| formula | system | functional | remark | result |
|---|---|---|---|---|
| bare (110)-oriented copper surface | Cl atom (in Cl4Mo; bonded to Mo, and to Cu of the surface; one of 2 alike) of the adsorbed product of the step MoCl5 → MoCl4* + Cl*, at a coverage of 0.93/nm² | RPBE ΔSCF on r²SCAN+rVV10 geometries | its lab check passed, but had no case like this; the product may have lower forms | core-level Cl 2p3/2 binding energy (from the Fermi level, calibrated to one measured line) 198.56 eV |
| GaN(10-10), with one NH2 on each top Ga and one H on each top N, after adsorbing 8.1 HCl per nm² | removal of one surface atom as NH3(g), 0.99 nm² cell | HSE06//r²SCAN+rVV10 | not checked against measurements; an upper bound | removal energy (at the easiest site found, with any ligands taken from the surface) 0.37 eV |